First-principles data

With transition-state theory on optB88-vdW//r2SCAN+rVV10, we obtain for MoCl5 adsorbed on a full inhibitor layer of iodoethane (bound by EtI → C2H5* + I*; 1.7 per nm²), less one molecule per cell, on clean TiN(100) surface (1.78 nm² cell) (remark: not checked against measurements; its electronic state is in doubt; the inhibitors move aside, over an unknown barrier; with estimated vibrations) an Arrhenius desorption activation energy of the intact molecule at 400 °C of 5.58 eV, a lg(k_des/s⁻¹), molecular desorption, T = 250 °C of -34.5, a lg(k_des/s⁻¹), molecular desorption, T = 400 °C of -22.5 and a lg(k_des/s⁻¹), molecular desorption, T = 550 °C of -14.9.